Calculated properties

With LAK on r²SCAN geometries, we obtain for an O atom (bonded to 1 In and 2 Ga at 1.86 to 2.23 Å) in a-InGaZnO4 at a low density of 5.24 g/cm³ (quenched structure 3, no defects) (remark: such values missed their lab check; a learned potential made the glass) a ¹⁷O C_Q of 5.36 MHz.
With HSE06 on r²SCAN geometries, we obtain for an O atom (bonded to 4 In; 2.75 Å from the defect) at an O vacancy holding one H (charge -1; as H on metal; the missing O was bonded to 3 In and 1 Zn; nearest metals In at 1.7 Å, In at 2.1 Å, In at 2.5 Å, In at 2.7 Å and Zn at 3.7 Å) in amorphous oxide with a metal composition of In:Ga:Zn = 3:1:2 (remark: such values missed their lab check; a learned potential made the glass; it may ionize in a larger cell; metals trap two of the electrons, and in HSE06 such forms are almost never as stable as charge +1) a ¹⁷O C_Q of 2.78 MHz.
Calculations on an O atom (bonded to 3 Ga at 1.86 to 1.93 Å) in amorphous In-Ga-Zn oxide (In:Ga:Zn = 1:3:2) (defect-free, quenched sample 4) with r²SCAN with semicore states (remark: such values missed their lab check; a learned potential made the glass) yield a ¹⁷O C_Q of 5.91 MHz.
With LAK on r²SCAN geometries, we obtain for an O atom (bonded to 3 Ga; 2.85 Å from the defect) at an O vacancy (charge +2; the missing O was bonded to 3 Ga; nearest metals Ga at 2.0 Å, Ga at 2.1 Å, Ga at 2.7 Å, Ga at 3.0 Å and Ga at 3.0 Å) in amorphous Ga2O3 (remark: such values missed their lab check; a learned potential made the glass) a ¹⁷O C_Q of 3.73 MHz.